First-principles data

| Compound | Space group | Functional | Density of states within about 0.4 eV of the Fermi energy [states/eV per atom] |
|---|---|---|---|
| YScRuAg | P4mm, No. 99 | r²SCAN | 0.520 |